CsCl-type TiFe by LAK -> mean magnitude of the group velocity on the Fermi surface 5.199 10⁵ m/s, ħω_p (directional average) 3.156 eV, ⟨ρλ⟩ (orientational average) 27.89 10⁻¹⁶ Ω m²
tetragonal W4PBr in P4mm by rev-vdW-DF2 -> D(E) averaged from about 0.2 eV below to about 0.2 eV above E_F 0.658 states/eV per atom